First-principles data

We ran ωB97M-V//ωB97X-D3(BJ) on gaseous C6F14 (name: perfluorohexane) and found that its adiabatic ionization energy is 11.69 eV.
When a Cl atom (bonded to Si, and to Zn of the surface) of intact adsorbed Si2Cl6 on bare amorphous InGaZnO4 (coverage 0.86 per nm²) is calculated with r2SCAN on r2SCAN+rVV10 geometries (remark: one small patch, and a learned potential made the glass; at best metastable, as a reacted form is lower), the Bader charge of Cl (ground state) is -0.70 e, the Bader charge of Cl (with the core hole, counting its charge) is -0.03 e and the adsorbate's gain of Bader electrons with the core hole (which overstates the charge transfer) is 0.18.
When vapor-phase SiF2 insertion into a bond of SiH2Cl2 producing SiHCl2SiHF2 is calculated with CCSD(T)//ωB97X-D3(BJ) (remark: the same calculation in ωB97M-V missed its lab check on activation energies), the activation enthalpy at 298 K (from separated reactants, singlet path) is 113.5 kJ/mol.
We ran transition-state theory on rev-vdW-DF2//r2SCAN+rVV10 on the reaction Hf(NMe2)4 → Hf(NMe2)3* + NMe2* (Hf(NMe2)4 = tetrakis(dimethylamido)hafnium) at a full inhibitor layer of HCOOH (bound by HCOOH → CHO2* + ½ H2; 7.6 per nm²) on bare Ru(0001) (1.57 nm² cell, gas at 10 Pa) (remark: not checked against measurements; from a constrained structure, not a true saddle; the final products' energy is unknown; the inhibitors move aside, over an unknown barrier; with estimated vibrations) and found that its log10 of the net rate per site in s⁻¹, ignoring competing reactions (150 °C) is -59.2, its log10 of the net rate per site in s⁻¹, ignoring competing reactions (250 °C) is -49.1 and its log10 of the net rate per site in s⁻¹, ignoring competing reactions (350 °C) is -42.3.
We ran r²SCAN on vacancy-compensated Sr-doped Pca2₁ Hf0.5Zr0.5O2, Sr on 3.12% of cation sites and vacancies on 1.56% of O sites ((001) film at -3% biaxial strain, one quasi-random Zr16Hf15SrO63 cell, single domain, axis 1 the long one and 3 along the polarization as counted from fluorite) (remark: not checked against measurements; functionals disagree widely) and found that its piezoelectric constant e33 is -0.43 C/m².
We ran PBEsol ΔSCF on HSE06 geometries on a Si atom (bonded to 4 O at 1.57 to 1.65 Å; 3.3 Å from the defect's centre; 0.8 Å into the amorphous SiO2 from the interface) at interstitial H (charge -1; 0.5 Å into the amorphous SiO2 from the interface) in a stack of amorphous HfO2 film on amorphous SiO2 (remark: atoms' shifts narrowly missed their lab check; one small model of the interface; includes a wider rearrangement of the stack; the frozen core made Si's shifts 12% too large in test molecules) and found that its core-level Si 2p binding-energy shift (relative to the same atom without the defect) is 0.25 eV, its initial-state part of the Si 2p shift (relative to the same atom without the defect) is 0.22 eV and its final-state (screening) part of the Si 2p shift (relative to the same atom without the defect) is 0.03 eV.
We ran detailed balance with unit sticking on RPBE//rev-vdW-DF2 on BH3 on Rh(111) (remark: the same calculation in rev-vdW-DF2 missed its lab check on binding energies) and found that its log10 of the desorption rate constant in s⁻¹ (200 °C) is -5.2, its log10 of the desorption rate constant in s⁻¹ (300 °C) is -1.3 and its log10 of the desorption rate constant in s⁻¹ (400 °C) is 1.3.
When one NO molecule in Si44N62H26 supercell representing amorphous SiN:H with 20 at% H is calculated with r2SCAN on r2SCAN+rVV10 geometries (remark: not checked against measurements; the glass is a bond-switching model; the search can miss sites where the gas takes an electron or reacts; for the intact gas, which may also react with the glass; in some cells the gas is partly an ion, which semilocal DFT favours, or the gas reacts beyond the saddle, or some of the gas's spin passes to the glass, or a lower site may be missing), the barrier to diffusion (highest point of the easiest path through the glass, relative to the lowest site, median over 5 cells) is 1.76 eV.
When RP Sr3Zr2O7 ((001) film at 0% biaxial strain, space group Cmc21, the ideal Ruddlesden-Popper cell's axes a ≤ b, single domain at 0 K and fixed strain) is calculated with LDA (remark: not checked against measurements), the permittivity between fields of ±1 MV/cm (normal to the film) is 18.2, the polarization induced by 1 MV/cm (normal to the film) is 1.53 μC/cm² and the energy density stored at 1 MV/cm (normal to the film) is 0.76 J/cm³.
When the reaction Si-H* + MoO2Cl2 → Si-(MoO2Cl2·H)* on Si(100)-(2×1):OH,H (one pair per dimer, OH confined to one side of the dimer row) (1.18 nm² cell, gas at 10 Pa) is calculated with transition-state theory on r2SCAN+rVV10 (remark: this method missed its lab check on sticking probabilities; the product can fall back, so it assumes a further step that takes 1 s; with estimated vibrations), the log10 of the net rate per site in s⁻¹, ignoring competing reactions (150 °C) is -3.6, the log10 of the net rate per site in s⁻¹, ignoring competing reactions (250 °C) is -5.6, the log10 of the net rate per site in s⁻¹, ignoring competing reactions (350 °C) is -7.0 and the log10 of the net rate per site in s⁻¹, ignoring competing reactions (450 °C) is -8.0.
We ran r²SCAN on Zn_i in alpha-Si3N4 (remark: the guest may have taken a host atom's site) and found that its distance from the Zn atom to its nearest neighbour, N (charge -3) is 1.92 Å and its distance from the Zn atom to its nearest neighbour, N (charge -4) is 1.97 Å.
We ran PBEsol on calcium-doped cubic rocksalt AlN (18.8% of cation sites) with a compensating nitrogen deficiency of 6.25% of the N sites (stress-free, one quasi-random Al39Ca9N45 cell) (remark: not checked against measurements) and found that its lattice constant a is 4.265 Å.